orthorhombic ordered Ta1.5Nb1.5S2 [Amm2] by r2SCAN+D3(BJ) → mean bond length at the Ta site for 8-fold coordination 2.701 angstrom